First-principles data

Crystal	System	Method	Remark	Arrhenius parameter E_a for the rate constant from the adsorbed state at 250 °C [eV]	log10 of the forward rate constant from the adsorbed state (s⁻¹) at 250 °C	log10 of the rate constant of the reverse reaction in s⁻¹ at 250 °C	log10 of the reaction probability at 250 °C
amorphous SiO2 with 4.1 OH per nm²	reaction Mo(CO)6 → Mo(CO)5* + CO at a full inhibitor layer of trimethoxy(propyl)silane (bound by Si(nPr)(OMe)3 + H* → SiC5H13O2* + CH4O; 2.8 per nm²), less one molecule per cell,, 1.45 nm² cell, gas at 10 Pa	transition-state theory on HSE06-D3(BJ)//r2SCAN+rVV10	not checked against measurements; one patch of a glass that a learned potential made; the slab has a lower form; with estimated vibrations	1.26	-0.4	7.4	-10.8